DFT results

PBEsol predicts that rhombohedral NiO₆PtSr₂ in R3̄, No. 148 has a softest optical mode frequency at q = 0 (negative if unstable) of 92.57 cm^-1.
PET-OMat-S (machine-learned potential) predicts that orthorhombic Mo₈Ta₃W in Immm, No. 71 has a softest optical mode frequency at q = 0 (negative if unstable) of 126.2 cm^-1.
PET-OMat-S (machine-learned potential) predicts that HfCo4Ge6 in I-42m has a softest optical mode frequency at q = 0 (negative if unstable) of 71.10 cm^-1.
PBEsol predicts that orthorhombic Ag₂GeHgS₂Se₂ in Fmm2, No. 42 has a softest optical mode frequency at q = 0 (negative if unstable) of 16.62 cm^-1.
PBEsol gives FeCo2Pt5Ni2 in P4/mmm a softest optical mode frequency at q = 0 (negative if unstable) of 47.93 cm^-1.
PBEsol predicts that monoclinic Ca₃Ga₄Si₂ in C2/m, No. 12 has a softest optical mode frequency at q = 0 (negative if unstable) of 43.83 cm^-1.
r2SCAN predicts that hexagonal Ge₂LaMn₃ in P6₃/mmc, No. 194 (remark: doubtful) has a softest optical mode frequency at q = 0 (negative if unstable) of 40.27 cm^-1.
r2SCAN predicts that Co4ZnGa3 in R-3m has a softest optical mode frequency at q = 0 (negative if unstable) of 135.2 cm^-1.
r2SCAN predicts that tetragonal FeMoTi₂ in P4/mmm, No. 123 has a softest optical mode frequency at q = 0 (negative if unstable) of 160.4 cm^-1.
PBEsol gives tetragonal CoTi₃Zn₂ in P4/mmm, No. 123 a softest optical mode frequency at q = 0 (negative if unstable) of 97.93 cm^-1.
PBEsol predicts that Ba3LaS4 in P2/c has a softest optical mode frequency at q = 0 (negative if unstable) of 69.73 cm^-1.
SevenNet-l3i5 (machine-learned potential) predicts that SrMgTiPt2 in I-4m2 has a softest optical mode frequency at q = 0 (negative if unstable) of 66.51 cm^-1.